Computed values

When cleavage through a sheet of Ni on Ti sites in the (100) plane of TiN (Fm-3m) (2.79 Ni per nm² or 1 per 4 primitive cells of the plane, neutral cell, cut between atomic planes 2.12 Å apart, with Ti and N outermost on both sides) is calculated with r2SCAN (remark: not checked against measurements), the segregation energy per Ni atom from the bulk to the relaxed fracture surface (negative for an embrittler) is -0.31 eV, the relative shift of the relaxed separation work from the pure-crystal value is -4.6 % and the relaxed work of separation W_sep (both surfaces combined) is 2.82 J/m2.